{"formula": "(2×2)-O/Ru(0001) (0.25 ML, hcp hollow)", "case": "surface Ru atom (bonded to 9 Ru, and to Cl of the adsorbate; 1.2 Å below the adsorbate-free surface's top heavy atom; one of 4 alike) beside reacted SnCl4 (split into Cl3Sn (on O and Ru) and Cl (on Ru)), coverage 0.99 × 10¹⁴ cm⁻²", "xc": "PBEsol ΔSCF on r2SCAN+rVV10 geometries", "remark": "its lab check passed, but had no case like this; other products may be lower", "Ru 3d5/2 core-electron binding energy (CEBE) from E_F on a scale anchored to one measured line [eV]": 279.74, "Ru 3d5/2 CLS relative to the substrate component [eV]": -0.26}
{"formula": "pristine RuAl (110) facet", "case": "surface Ru atom (bonded to H, 6 Al and 4 Ru; 0.1 Å above the adsorbate-free surface's top heavy atom) beside intact adsorbed SiH3(NEt2), coverage 1.00 × 10¹⁴ cm⁻²", "xc": "PBEsol ΔSCF on r2SCAN+rVV10 geometries", "remark": "its lab check passed, but had no case like this; its calibration, in a metal, may not carry over; at best metastable, as a reacted form is lower", "Ru 3d5/2 core-electron binding energy (CEBE) from E_F on a scale anchored to one measured line [eV]": 278.67}